DFT results

gas-phase ion-pair formation e⁻ + InCl2(OEt) → InCl(OEt)⁺ + Cl⁻ + e⁻ by B2GP-PLYP-D3(BJ)//ωB97X-D3(BJ) (remark: not checked against measurements) -> thermochemical threshold at 0 K 7.69 eV
hydrogenated amorphous silicon carbonitride (SiCN:H) with 39% H (modelled as Si36N22C28H54), one H2O molecule by transition-state theory on r²SCAN on r²SCAN+rVV10 geometries (remark: not checked against measurements; the glass is a bond-switching model; for the intact gas, which may also react with the glass; uncertain by an order of magnitude or more; a real film may be far more permeable) -> log₁₀[P/(mol m⁻¹ s⁻¹ Pa⁻¹)] for the dilute gas at 200 °C, 5-cell median -17.6, log₁₀[P/(mol m⁻¹ s⁻¹ Pa⁻¹)] for the dilute gas at 400 °C, 5-cell median -16.7
V_O defect in the interface region of Al₂O₃ on Ge(001), 3.4 Å into the amorphous Al2O3 from interface 2, the lower (001) face of Ge against Al2O3, at a site bonded to 3 Al, Fermi level at the VBM of Ge, against O2 molecules by HSE06 hybrid DFT (remark: one site in one model; a nearby site is lower; a lower state of another sort isn't counted; includes a wider rearrangement of the stack; not converged with the cell's size; a lower structure may be missing; not checked against measurements) -> formation energy (q = +2) 4.45 eV
bilayer of a-HfO₂ on top of a-Al₂O₃, O atom (bonded to 3 Al at 1.79 to 2.19 Å and 1 Hf at 2.34 Å; 2.4 Å from the defect's centre; 1.5 Å into the amorphous Al2O3 from the interface) at an O vacancy (charge +2; 0.3 Å into the amorphous Al2O3 from the interface) in a stack by r²SCAN ΔSCF on HSE06 geometries (remark: atoms' shifts narrowly missed their lab check; one small model of the interface; includes a wider rearrangement of the stack; atoms move off their sites; the defect has rebonded away from its first site) -> ΔBE (O 1s, same atom, with defect minus without) 0.60 eV
TiO₂ in the rutile structure with Hf occupying 2 of the Ti sites in 8 formula units, one special quasirandom structure, relaxed to zero stress, P1, a ≤ b in the ideal rutile setting by DFT-LDA (remark: not checked against measurements; the cell is polar, so this may be a frozen ferroelectric's response; undoped rutile TiO2 comes out much too soft; includes local shifts around the defects) -> ionic polarisation using formal charges 6.6 μC cm⁻²
the gas-phase ion-pair formation e⁻ + SeS → Se⁺ + S⁻ + e⁻ by B2GP-PLYP-D3(BJ)//ωB97X-D3(BJ) (remark: not checked against measurements) -> thermochemical threshold at 0 K 11.39 eV
gaseous Mo(NtBu)2⁺, doublet, cation of: bis(tert-butylimido)molybdenum by ωB97X-D3(BJ) -> E_ZPE 6.951 eV
cubic Mo (Im-3m), suspended (100)-oriented film, 1.1 nm in thickness,, slab of 7 atomic layers, ordered N adlayer (10.1 atoms/nm²) on the top surface by r2SCAN meta-GGA (remark: magnetic here, unlike the bulk, perhaps spuriously) -> adsorption height of N relative to the highest film atom 0.25 Å, shortest N–Mo adsorbate–substrate distance 2.03 Å